1. As vacancy near the HfO2/Ga-terminated GaAs(001) interface, 7.6 Å from interface 1 toward the GaAs bulk, top cation-terminated (001) GaAs/HfO2 boundary, bonds to 4 Ga: HSE06 hybrid DFT (remark: one site in one model; the defect moves or rebonds away from this site; includes a wider rearrangement of the stack; this method missed its lab check) U_eff (q = -2) -0.55 eV
2. near-interfacial O_i defect in an a-HfO2/a-SiO2 stack, in a-SiO2, 5.0 Å from interface 1, nearest neighbours 1 O + 1 Si (q = 0) and 2 Si (q = -2): r2SCAN meta-GGA (remark: one site in one model; the same calculation in HSE06 missed its lab check) U_eff (q = -1) 0.17 eV
3. a Ga vacancy near the interface of Al2SiO5 on GaN(0001), 4.1 Å into the GaN from interface 2, the N face, (000-1), of GaN against Al2SiO5, at a site bonded to 4 N: HSE06 hybrid DFT (remark: one site in one model; a nearby site is lower; a lower state of another sort isn't counted; this method missed its lab check) U_eff (q = -2) 0.37 eV
4. interstitial O near the interface of amorphous SiO2 on amorphous InGaZnO4 (model 2), 1.1 Å into the amorphous SiO2 from interface 2, bonded to 1 In + 1 O at charge +1, bonded to 3 In at charge -2: HSE06 hybrid DFT (remark: one site in one model; includes a wider rearrangement of the stack; the defect moves or rebonds away from this site; not converged with the cell's size; this method missed its lab check) U_eff (q = -1) -1.41 eV
5. a Ga vacancy near the interface of pseudomorphic Al0.25Ga0.75N on GaN(0001), 3.6 Å into the GaN from interface 1, the Ga face, (0001), of GaN against Al0.25Ga0.75N, at a site bonded to 4 N: TASK (remark: one site in one model; a broken-symmetry spin state; the same calculation in HSE06 missed its lab check) U_eff (q = 0) 0.81 eV
6. a Ga vacancy near the interface of SiO2 on the polar faces of GaN, 6.0 Å into the GaN from interface 1, the Ga face, (0001), of GaN against SiO2, at a site bonded to 4 N: HISS (remark: one site in one model; not converged with the cell's size; an unsure charge correction; the same calculation in HSE06 missed its lab check) U_eff (q = -1) 0.52 eV, U_eff (q = -2) 0.46 eV
7. V_In close to the interface of HfO2 and In-terminated InAs(001), cation-terminated InAs(001)/HfO2, lower face, interface 2, 1.0 Å inside the InAs, 2 As + 2 O site coordination: r2SCAN meta-GGA (remark: one site in one model; the defect moves or rebonds away from this site; includes a wider rearrangement of the stack; the same calculation in HSE06 missed its lab check) U_eff (q = -1) 1.06 eV, U_eff (q = -2) -1.11 eV
8. interstitial O near the interface of Al2O3 on As-terminated In0.5Ga0.5As(001), 0.2 Å into the In0.5Ga0.5As from interface 1, the upper As-terminated (001) face of In0.5Ga0.5As against Al2O3, bonded to 1 Al + 1 As at charge +2, bonded to 1 Al + 1 As at charge 0: r2SCAN meta-GGA (remark: one site in one model; includes a wider rearrangement of the stack; the same calculation in HSE06 missed its lab check) U_eff (q = +1) -0.08 eV
9. V_As near the interface of coherently strained Al0.25Ga0.75As on GaAs(001), 7.8 Å into Al0.25Ga0.75As from interface 2, local environment 1 Al + 3 Ga: TASK (remark: one site in one model; not converged with the cell's size; the same calculation in HSE06 missed its lab check) U_eff (q = -1) 0.44 eV, U_eff (q = -2) 0.01 eV
10. Si vacancy near the SiO2 interface with fully relaxed (001)-oriented Si0.25Ge0.75, 2.4 Å into Si0.25Ge0.75 from interface 1, local environment 2 Ge + 2 Si: r2SCAN meta-GGA (remark: one site in one model; includes a wider rearrangement of the stack; not converged with the cell's size; the same calculation in HSE06 missed its lab check) U_eff (q = -1) 0.27 eV
11. H interstitial near the Si2N2O–Si(001) interface, 5.6 Å into Si, measured from interface 1, 2 Si bonds (q = +1), 1 Si bonds (q = -1): HISS (remark: one site in one model; its depth differs with its charge; the same calculation in HSE06 missed its lab check) U_eff (q = 0) -0.23 eV
12. near-interfacial Cl_i defect in an a-HfO2/a-InGaZn4O7 stack, 3.2 Å into the amorphous InGaZn4O7 from interface 2, bonded to 3 Hf + 1 In + 1 Zn at charge +3, bonded to 2 Zn at charge -1: HISS (remark: one site in one model; includes a wider rearrangement of the stack; involves a charge at which the stack's own anions bond to each other; not converged with the cell's size; its depth differs with its charge; the same calculation in HSE06 missed its lab check) U_eff (q = +2) 0.38 eV, U_eff (q = +1) 0.72 eV
13. a Ga vacancy near the interface of pseudomorphic Al0.5Ga0.5N on GaN(0001), 1.0 Å into the GaN from interface 1, the Ga face, (0001), of GaN against Al0.5Ga0.5N, at a site bonded to 4 N: HSE06 hybrid DFT (remark: one site in one model; the defect moves or rebonds away from this site; includes a wider rearrangement of the stack; a broken-symmetry spin state; this method missed its lab check) U_eff (q = +2) -0.09 eV
14. near-interfacial H_i defect in an a-La2O3/a-SiO2 stack, site in a-La2O3 at 5.3 Å from interface no. 2, bound to 1 O in the +1 state and to 3 La in the -1 state: HSE06 hybrid DFT (remark: one site in one model; the H stays a proton, with its electrons on the stack's own atoms; not converged with the cell's size; this method missed its lab check) U_eff (q = 0) -1.78 eV
15. substitutional Hf on the Si site near the Si(001) surface covered with HfO2, 2.7 Å into the Si from interface 2, the lower (001) face of Si against HfO2, at a site bonded to 4 Si: HSE06 hybrid DFT (remark: one site in one model; includes a wider rearrangement of the stack; not converged with the cell's size; its depth differs with its charge) U_eff (q = +1) 0.14 eV
16. interstitial O near the interface of amorphous Al2O3 on monolayer MoS2, 0.2 Å into the monolayer MoS2 from interface 1, bonded to 1 S at charge 0, bonded to 1 Al + 1 S at charge -2: HSE06+D3(BJ) (remark: one site in one model; includes a wider rearrangement of the stack; not converged with the cell's size; this method missed its lab check) U_eff (q = -1) 0.10 eV
17. near-interface H_i at the Al0.25Ga0.75N(0001)/Al2O3 interface, a-Al2O3 on N-face Al0.25Ga0.75N(000-1), interface 2, 4.6 Å into the a-Al2O3, 1 O neighbours for q = +1, 2 Al for q = -1: HISS (remark: one site in one model; its depth differs with its charge; the same calculation in HSE06 missed its lab check) U_eff (q = 0) -3.59 eV
18. an As vacancy near the interface of Al2O3 on As-terminated GaAs(001), 9.4 Å into the GaAs from interface 1, the upper As-terminated (001) face of GaAs against Al2O3, at a site bonded to 4 Ga: r2SCAN meta-GGA (remark: one site in one model; the defect moves or rebonds away from this site; not converged with the cell's size; the same calculation in HSE06 missed its lab check) U_eff (q = -1) 0.39 eV, U_eff (q = -2) -0.37 eV
19. missing O atom near the interface of a SiO2 film on Ge(001), 2.8 Å deep in the a-SiO2 layer measured from interface 2, bonded to 2 Si: HISS (remark: one site in one model; not converged with the cell's size; the same calculation in HSE06 missed its lab check) U_eff (q = +1) -1.48 eV
20. interstitial H near the interface of HfO2 on Ge(001), 0.1 Å into the Ge from interface 2, the lower (001) face of Ge against HfO2, bonded to 1 O at charge +1, bonded to 1 O at charge -1: r2SCAN meta-GGA (remark: one site in one model; includes a wider rearrangement of the stack; the H stays a proton, with its electrons on the stack's own atoms; its depth differs with its charge; the same calculation in HSE06 missed its lab check) U_eff (q = 0) -1.71 eV
21. near-interfacial O_i defect in an a-HfO2/a-Al2O3 stack, layer: amorphous HfO2, distance from interface 1: 1.8 Å, bonded atoms: 2 Al + 1 O (charge +2), 4 Al (charge -2): HISS (remark: one site in one model; the defect moves or rebonds away from this site; its depth differs with its charge; the same calculation in HSE06 missed its lab check) U_eff (q = +1) -0.42 eV
22. O vacancy near the interface of HfO2/SiO2 on Si(001) (model 2), second SiO2/HfO2 interface (3), 0.6 Å into the amorphous SiO2, mixed site with 1 Hf and 1 Si bonds: HSE06 hybrid DFT (remark: one site in one model; a nearby site is lower; a lower state of another sort isn't counted; this method missed its lab check) U_eff (q = +1) -0.03 eV
23. Si vacancy near the SiO2/4H-SiC(11-20) interface, 4H-SiC side of interface 1, depth 3.8 Å, site with 4 C neighbors: TASK (remark: one site in one model; the same calculation in HSE06 missed its lab check) U_eff (q = -2) 0.55 eV, U_eff (q = -3) 0.56 eV
24. In on Hf's site near the interface of amorphous HfO2 on amorphous In3GaZn2O8, 2.1 Å into the amorphous HfO2 from interface 2, at a site bonded to 7 O: r2SCAN meta-GGA (remark: one site in one model; involves a charge at which the stack's own anions bond to each other; the same calculation in HSE06 missed its lab check) U_eff (q = 0) -0.44 eV